{"formula": "intermetallic Ta₅Pt(110) slab", "sg": "#12", "case": "12.7-Å-thick slab", "xc": "r²SCAN+SOC", "work function [eV]": 3.75}
{"formula": "ordered InP₀.₂₅As₀.₇₅(101̄0) slab", "sg": "#166", "case": "3.4-Å-thick slab", "xc": "DFT (PBEsol)", "work function [eV]": 4.51}
{"formula": "intermetallic Mg₃Y₂Au₄(101̄0) slab", "sg": "#164", "case": "8.2-Å-thick slab", "xc": "DFT (PBEsol)", "remark": "doubtful: the cells may differ in a second way, such as a distortion that only some of them made, so their differences needn't come from the stated change", "work function [eV]": 3.33}
{"formula": "Ca5ZnIn4", "case": "(110) film, about 8 Å thick, with Tl for the outermost In", "xc": "r2SCAN meta-GGA", "work function [eV]": 3.40}
{"formula": "intermetallic Pt₃Au(110) slab", "sg": "#123", "case": "5.9-Å-thick slab", "xc": "r2SCAN meta-GGA", "work function [eV]": 5.63}
{"formula": "tantalum aluminum nitride TaAlN₂", "sg": "#156", "case": "(112̄0) facet, 7.8-Å-thick slab", "xc": "HSE06 hybrid DFT", "work function [eV]": 3.32}
{"formula": "Sc₂SiS", "case": "thin film exposing the (112̄0) face, approximately 7 Å thick, {110} in cubic notation", "xc": "rev-vdW-DF2", "work function [eV]": 4.08}
{"formula": "hafnium nitride Hf₆N₅", "sg": "#12", "case": "(110) facet, 4.6-Å-thick slab", "xc": "r²SCAN+rVV10", "work function [eV]": 3.72}